Calculated properties

| Formula | Symmetry | Case | Theory | Result |
|---|---|---|---|---|
| Bi₂NiO₆Sn | R3, rhombohedral | - | MACE-MPA-0 (machine-learned potential) | lowest optical phonon at the zone centre (negative if imaginary) 84.01 cm⁻¹ |
| S₂SeSn₄Te | Pm, monoclinic | (100) plane strained biaxially by +1%, remaining dimensions unchanged | LDA | mean electron mass 0.22 electron masses |
| WMoO6 | Imma | +0.5% biaxial strain in the (100) plane | PET-OMAD-S (machine-learned potential) | volume 14.1 Å³ per atom |
| ordered Sn₀.₂₅Ge₀.₇₅ | P-3m1, trigonal | (0001) plane strained biaxially by +4.5% | PET-OMAD-S (machine-learned potential) | volume 27.4 Å³ per atom |